We ran DFT-r2SCAN on Nb at the coincidence interface of Mo(110) with Ti(0001) (one solute atom per 1.05 nm², matched at 15:14 surface cells, rotated by 0.4°, Ti strained by 1.4% and -0.6%) (remark: this method missed its lab check; an idealized interface, with no sites tried inside the Ti; the partner has distorted; may depend strongly on the coverage; the host has moments that may be an artifact) and found that its free-surface minus interface segregation energy per solute atom (Rice-Wang, negative = embrittling), with the solute on the Ti fracture surface is 1.82 eV and its Δ(2γ_int), solute on the Ti fracture surface is 0.28 J/m^2.

When interstitial H in amorphous In-Ga-Zn-O with an In:Ga:Zn atomic ratio of 5:1:3 (structure 4, 168 atoms per cell) is calculated with HISS + transition-state theory with r2SCAN prefactors (remark: a learned potential made the glass; the activation energy is too high, to judge by measurements), the log10 of the defect diffusivity in cm²/s, charge +1, 100 °C is -16.9, the log10 of the defect diffusivity in cm²/s, charge +1, 200 °C is -13.9, the log10 of the defect diffusivity in cm²/s, charge +1, 300 °C is -12.0 and the log10 of the defect diffusivity in cm²/s, charge +1, 400 °C is -10.7.

We ran DFT-r2SCAN on an In atom (bonded to 6 O; 2.54 Å from the defect) at interstitial H (charge -1; as a hydroxyl; nearest metals In at 2.4 Å, In at 2.5 Å, In at 2.5 Å, In at 2.9 Å and Ga at 3.2 Å) in amorphous ternary oxide containing indium and gallium in a mole ratio of 2 to 1 (remark: such values missed their lab check, which had only other elements; a learned potential made the glass; it may ionize in a larger cell; metals trap two of the electrons, and in HSE06 such forms are almost never as stable as charge +1; includes a lasting rearrangement of the glass) and found that its ¹¹⁵In quadrupole coupling C_Q (eQV_zz/h) is -195 MHz and its EFG tensor asymmetry is 0.40.

We ran LAK on r2SCAN geometries on an In atom (neighbours O at 2.11, 2.12, 2.13, 2.18, 2.19 and 2.36 Å; nearest metal Zn at 3.12 Å; 7.28 Å from the defect) at an O vacancy holding one H (charge 0; as H on metal; the missing O was bonded to 1 In, 1 Ga and 1 Zn; nearest metals Ga at 2.1 Å, Zn at 2.2 Å, In at 2.5 Å, Zn at 3.0 Å and Zn at 3.5 Å) in amorphous In-Ga-Zn oxide (In:Ga:Zn = 4:2:3) (remark: not checked against measurements; a learned potential made the glass; it may ionize in a larger cell; the isotropic part lacks core polarization; this form is never the stable one in HSE06) and found that its a_iso(¹¹⁵In) is 47.0 MHz, its principal ¹¹⁵In hyperfine coupling constant of least magnitude is 45.7 MHz, its principal hyperfine parameter Aii of ¹¹⁵In (second largest in magnitude) is 45.7 MHz and its ¹¹⁵In hyperfine coupling tensor principal component (largest in magnitude) is 49.5 MHz.

When vacancy-mediated sodium diffusion in AlOs [Pm-3m, #221] (at an Os lattice site with a paired Os vacancy, rich limits bounded by the pure elements or by spontaneously forming vacancies, no competing compounds included) is calculated with optB86b-vdW on r2SCAN geometries (remark: the same calculation in r2SCAN missed its lab check; an upper bound; diffusion in real samples may be far faster), the activation energy for diffusion including vacancy formation in the osmium-rich limit is 3.86 eV and the activation energy for diffusion including vacancy formation in the aluminum-rich limit is 3.12 eV.

We ran rev-vdW-DF2 on Ru(CH3)Cp(CO)2 adsorbed on Ru(0001) precovered with 7.5 NH per nm² (surface cell area 1.59 nm²) (remark: the layer has a lower arrangement that the search missed) and found that its q_Bader(ads) is -1.03 e, its adsorption-induced work function shift Δφ is -0.08 eV and its upper end of the adsorbate's harmonic vibrational spectrum is 3163 1/cm.

We ran DFT-r2SCAN on vacancy-mediated bismuth diffusion in NbC [Fm-3m, #225] (occupying the C lattice site, associated with a missing C atom) (remark: this method missed its lab check) and found that its Q at fixed vacancy concentration is 3.37 eV.

We ran r2SCAN+rVV10 on a neutral In atom on Ge's site in clean Ge(111)-2×2 with adatoms (1.66 nm² cell) (remark: this method missed its lab check; may include the trapping of the dopant's carrier) and found that its E_seg (layer 6 → adatom site), negative if favorable is -0.91 eV, its energy change on moving the atom from the sixth atomic layer to a top-layer site that bears an adatom, negative if favourable is -0.54 eV, its segregation energy from the sixth atomic layer to the top atomic layer (a threefold site), negative if favourable is 0.03 eV, its segregation energy from the sixth atomic layer to the second atomic layer, negative if favourable is -0.23 eV and its E_seg(6→3), negative = favourable is -0.15 eV.

When Y_{Zr}–Nb_{Zr} in m-ZrO2 (charge -1, spin 1/2, about C1 symmetry, nucleus: Nb with 7 O at 2.01 to 2.28 Å, part of the defect and with the most spin) is calculated with PBEsol on HSE06 geometries (remark: transition-metal guests' couplings missed their lab check; much of the isotropic part may be the PAW potential's error; the PAW potential put a test molecule's isotropic part far off; the orbital term is left out, and may be large), the ⁹³Nb isotropic hyperfine coupling constant is -130 MHz.

When an ordered monolayer of the alkyne C20H38 (R-C≡CH → RCC* + ½ H2, R = octadecyl) on bare Co(0001) surface (Γ = 5.44 molecules nm⁻², 2/cell) is calculated with rev-vdW-DF2 (remark: this kind of calculation missed its lab check; such tilts were far too large), the average tail tilt angle from the surface normal is 17 deg.

We ran r2SCAN+rVV10 on the ligand transfer F* + Zn(acac)2 → acac* + ZnF(acac), which hands acac to the added Al atom (originally bonded to 5 F) on α-AlF3(01-12) plus one AlF3 unit (1.92 nm² surface cell) (remark: this method missed its lab check on barriers; a higher saddle may lie on the way; a lower path may exist; the barrier may be largely the molecule's release from another site; the products lie above the transition state; the saddle covers only part of the step) and found that its Ea from the adsorbed state is 1.68 eV and its transition-state energy relative to the separated reactants is -0.56 eV.

When the aqueous cleavage of the Si-H bond of Si(OH)-H on an edge of a ten-atom cage cut from silicon and capped with H, as on a (100) face (a cluster model of silicon) by HF with H3O⁺ (extra explicit H2O: 3, etchant: 1 mol/L, preassociated, mechanism: associative) is calculated with ωB97M-V/C-PCM//B3LYP-D4 (remark: this method missed its lab check), the Gibbs free energy of activation ΔG‡ at 25 °C for the greatest climb from the reactants or any previously reached minimum is 87.6 kJ/mol and the log10 k (Eyring, per bond, k in s⁻¹, 25 °C, 1 M preassociated etchant) is -2.6.